formula; space group; case; theory; remark; calculated band gap [eV]
HfNi2Si2; Fmmm; -; HSEsol; -; 0.00
Rb2Ag2ThO4; C2/m; cell parameters taken from Rb2Na2ThO4; r2SCAN+D4; -; 1.67
FrRb2TaO4; I-42m; (001) biaxial strain, ε = +1%; r2SCAN+D3(BJ)-ATM; -; 3.96
SrPt2Al9; P6/mmm; -; r²SCAN; -; 0.00
LaZnSi; P-6m2; (0001) biaxial strain, ε = +2%; r2SCAN-L; -; 0.00
ZrVO4; Pc; -; HISS; -; 3.81
MgWCl6; R-3; -; HSEsol; doubtful: the run may have ended in a false, metastable or unconverged electronic or spin state; 0.00
HfMoPtS6; P3m1; -; BEEF-vdW; -; 0.00